First-principles data

The reaction SiHCl(g) + H* → SiH2Cl* (insertion in a surface bond) at a surface Si atom that is rebonded to a step on H-covered Si(001)-2×1 with rebonded SB steps (4.73 nm² cell) was studied in RPBE//r2SCAN+rVV10 (remark: not checked against measurements), where its adsorption energy before reaction (negative if bound) equals -0.48 eV and its reaction energy (from the separated reactants to the product, at the best site found) equals -1.84 eV.
Within rev-vdW-DF2//r2SCAN+rVV10, the reaction O-H* + SiMe3(NMe2) → O-SiMe3* + HNMe2 (first ligand exchange) on dried amorphous SiO2, with strained, exposed Si and 1.4 free OH per nm² (1.45 nm² cell) (remark: not checked against measurements; a more strongly bound state lies off this path; one patch of a glass that a learned potential made) is found to have an adsorption energy before reaction (negative if bound) of -0.96 eV.